Calculated properties

Within r²SCAN, RuMnVGe [F-43m] is found to have a K0 of 260 GPa.

Within r²SCAN, Li3TaO4 (lithium orthotantalate) [P2/c] (spin-unpolarized) is found to have a K0 of 101 GPa.

FeAgCsTe2 [I-4m2] was studied in r2SCAN+rVV10, where its K0 equals 27 GPa.

Within GGA-PBE, ScS (scandium monosulfide) [P6_3/mmc] is found to have a K0 of 98 GPa.

Rh2TlSbO6 [P6_3/m] was studied in r2SCAN+rVV10, where its K0 equals 71 GPa.

Within r2SCAN+rVV10, Sc2CF2 [P6_3mc] is found to have a K0 of 74 GPa.

Within r²SCAN, MnO2 (manganese dioxide) [Pa-3] is found to have a K0 of 274 GPa. As measured, MnO2 (pyrolusite, P42/mnm) has a bulk modulus of 260 GPa (isothermal).

Within r²SCAN, β-Zn2BaP2 is found to have a K0 of 61 GPa.

La2NiZn3 [Cm] was studied in GGA-PBE, where its K0 equals 59 GPa.

ordered Hf0.5Ti2.5Sb [P-4m2] was studied in GGA-PBE, where its K0 equals 117 GPa.

Cr2MoC2 [Pnma] was studied in GGA-PBE, where its K0 equals 325 GPa.

YCu2Be3 [P6/mmm] was studied in r²SCAN, where its K0 equals 113 GPa.